First-principles data

zinc-blende InP, In vacancy (VIn), charge 0, spin 1/2, about Cs symmetry, nucleus: P with 4 In at 2.54 to 2.60 Å, 2.6 Å from the atom with the most spin, mean of 2 alike | DFT-HSE06 (remark: a lower, rearranged state exists; the state is in doubt; the isotropic part lacks core polarization) | ³¹P principal hyperfine coupling constant (smallest in magnitude): 154 MHz | ³¹P hyperfine parameter Ayy (principal value of intermediate magnitude): 157 MHz | strongest principal phosphorus-31 hyperfine coupling: 205 MHz
β-Si3N4, P-on-N substitution (PN), charge -1, spin 1/2, on the N site with 3 Si at a mean 1.74 Å, about C1 symmetry, nucleus: P with 3 Si at 2.08 to 2.18 Å, part of the defect, 2.18 Å from the atom with the most spin | DFT-HSE06 (remark: this charge is never the stable one; the isotropic part lacks core polarization) | ³¹P principal hyperfine coupling constant (smallest in magnitude): 15.4 MHz | ³¹P hyperfine parameter Ayy (principal value of intermediate magnitude): 15.9 MHz | strongest principal phosphorus-31 hyperfine coupling: 22.3 MHz
3C-GaP, Ga vacancy (VGa), charge -2, spin 1/2, about C3v symmetry, nucleus: P with 4 Ga at 2.36 to 2.39 Å, 3.83 Å from the atom with the most spin, mean of 3 alike | DFT-HSE06 (remark: the isotropic part lacks core polarization) | ³¹P principal hyperfine coupling constant (smallest in magnitude): 27.5 MHz | ³¹P hyperfine parameter Ayy (principal value of intermediate magnitude): 28.3 MHz | strongest principal phosphorus-31 hyperfine coupling: 76.5 MHz